Within r2SCAN meta-GGA, Hf2IrN2 [I4/mmm] is found to have an electric field gradient V_zz at Hf of 4.43 ×10²¹ V/m², a Hf quadrupolar asymmetry parameter η_Q of 0.00, a Hf quadrupolar coupling constant C_Q (absolute value) of 361 MHz, a maximum hafnium nuclear quadrupole resonance (NQR) frequency of 77.4 MHz, an electric field gradient V_zz at N of 3.63 ×10²¹ V/m² and a N quadrupolar asymmetry parameter η_Q of 0.00.

Within r2SCAN meta-GGA, ZrTiSbAs [P63mc] is found to have an electric field gradient V_zz at Zr of -1.73 ×10²¹ V/m², a Zr quadrupolar asymmetry parameter η_Q of 0.00, a Zr quadrupolar coupling constant C_Q (absolute value) of 7.36 MHz, a maximum zirconium nuclear quadrupole resonance (NQR) frequency of 2.21 MHz, an electric field gradient V_zz at Ti of -1.47 ×10²¹ V/m² and a Ti quadrupolar asymmetry parameter η_Q of 0.00.